DFT results

compound & symmetry & method & result \\
\hline
NiAlAtO$_{6}$ & P4$_{2}$nm & r2SCAN+U & electric field gradient V$_{zz}$ at Ni -1.84 ×10²¹ V/m²; (V$_{xx}$ − V$_{yy}$)/V$_{zz}$ at the Ni site 0.23; Ni quadrupolar coupling magnitude 7.21 MHz; highest nuclear quadrupole resonance frequency of nickel 3.64 MHz; electric field gradient V$_{zz}$ at Al -0.73 ×10²¹ V/m²; (V$_{xx}$ − V$_{yy}$)/V$_{zz}$ at the Al site 0.08 \\
CoMnRuO$_{6}$ & P4$_{2}$nm & r2SCAN+U & electric field gradient V$_{zz}$ at Co -1.72 ×10²¹ V/m²; (V$_{xx}$ − V$_{yy}$)/V$_{zz}$ at the Co site 0.46; Co quadrupolar coupling magnitude 17.5 MHz; highest nuclear quadrupole resonance frequency of cobalt 3.66 MHz; electric field gradient V$_{zz}$ at Mn -3.65 ×10²¹ V/m²; (V$_{xx}$ − V$_{yy}$)/V$_{zz}$ at the Mn site 0.69 \\
KTlSr$_{2}$Cl$_{6}$ & R3 & r2SCAN+rVV10 & electric field gradient V$_{zz}$ at K 0.88 ×10²¹ V/m²; (V$_{xx}$ − V$_{yy}$)/V$_{zz}$ at the K site 0.00; K quadrupolar coupling magnitude 1.29 MHz; highest nuclear quadrupole resonance frequency of potassium 0.643 MHz; electric field gradient V$_{zz}$ at Tl 4.40 ×10²¹ V/m²; (V$_{xx}$ − V$_{yy}$)/V$_{zz}$ at the Tl site 0.00 \\
Sc3ZrTi2N6 & C2/m & DFT-r2SCAN & electric field gradient V$_{zz}$ at Zr 0.46 ×10²¹ V/m²; (V$_{xx}$ − V$_{yy}$)/V$_{zz}$ at the Zr site 0.24; Zr quadrupolar coupling magnitude 1.98 MHz; highest nuclear quadrupole resonance frequency of zirconium 0.587 MHz; electric field gradient V$_{zz}$ at Ti -0.58 ×10²¹ V/m²; (V$_{xx}$ − V$_{yy}$)/V$_{zz}$ at the Ti site 0.19 \\
HfTa2AlC2 & P63/mmc & DFT-r2SCAN & electric field gradient V$_{zz}$ at C 0.20 ×10²¹ V/m²; (V$_{xx}$ − V$_{yy}$)/V$_{zz}$ at the C site 0.00 \\
La$_{2}$NiGa & P2$_{1}$/m & DFT-r2SCAN & electric field gradient V$_{zz}$ at Ni 8.86 ×10²¹ V/m²; (V$_{xx}$ − V$_{yy}$)/V$_{zz}$ at the Ni site 0.71; Ni quadrupolar coupling magnitude 34.7 MHz; highest nuclear quadrupole resonance frequency of nickel 18.8 MHz; electric field gradient V$_{zz}$ at Ga 4.89 ×10²¹ V/m²; (V$_{xx}$ − V$_{yy}$)/V$_{zz}$ at the Ga site 0.52 \\
GeSi2Se6 & C2/c & r2SCAN+rVV10 & electric field gradient V$_{zz}$ at Ge -2.04 ×10²¹ V/m²; (V$_{xx}$ − V$_{yy}$)/V$_{zz}$ at the Ge site 0.14; Ge quadrupolar coupling magnitude 9.68 MHz; highest nuclear quadrupole resonance frequency of germanium 1.61 MHz; electric field gradient V$_{zz}$ at Si -1.19 ×10²¹ V/m²; (V$_{xx}$ − V$_{yy}$)/V$_{zz}$ at the Si site 0.85 \\
Pd$_{7}$Ge$_{2}$Bi & I4/mmm & DFT-r2SCAN & electric field gradient V$_{zz}$ at Ge -1.13 ×10²¹ V/m²; (V$_{xx}$ − V$_{yy}$)/V$_{zz}$ at the Ge site 0.00; Ge quadrupolar coupling magnitude 5.34 MHz; highest nuclear quadrupole resonance frequency of germanium 0.889 MHz; electric field gradient V$_{zz}$ at Bi 3.96 ×10²¹ V/m²; (V$_{xx}$ − V$_{yy}$)/V$_{zz}$ at the Bi site 0.00 \\
Ca$_{3}$Ni$_{2}$Sn$_{3}$ & Cmcm & DFT-r2SCAN & electric field gradient V$_{zz}$ at Ni 1.85 ×10²¹ V/m²; (V$_{xx}$ − V$_{yy}$)/V$_{zz}$ at the Ni site 0.14; Ni quadrupolar coupling magnitude 7.24 MHz; highest nuclear quadrupole resonance frequency of nickel 3.63 MHz \\
Na2MnTiF8 & Cmmm & r2SCAN+U & electric field gradient V$_{zz}$ at Na 0.66 ×10²¹ V/m²; (V$_{xx}$ − V$_{yy}$)/V$_{zz}$ at the Na site 0.31; Na quadrupolar coupling magnitude 1.66 MHz; highest nuclear quadrupole resonance frequency of sodium 0.843 MHz; electric field gradient V$_{zz}$ at Mn -12.8 ×10²¹ V/m²; (V$_{xx}$ − V$_{yy}$)/V$_{zz}$ at the Mn site 0.43 \\
YIrAl$_{5}$ & P4/mmm & DFT-r2SCAN & electric field gradient V$_{zz}$ at Y -0.60 ×10²¹ V/m²; (V$_{xx}$ − V$_{yy}$)/V$_{zz}$ at the Y site 0.00 \\
CsGdZnS3 & Cmcm & r2SCAN+rVV10 & electric field gradient V$_{zz}$ at Cs 6.19 ×10²¹ V/m²; (V$_{xx}$ − V$_{yy}$)/V$_{zz}$ at the Cs site 0.51; Cs quadrupolar coupling magnitude 0.513 MHz; highest nuclear quadrupole resonance frequency of cesium 0.107 MHz; electric field gradient V$_{zz}$ at Gd 6.93 ×10²¹ V/m²; (V$_{xx}$ − V$_{yy}$)/V$_{zz}$ at the Gd site 0.44 \\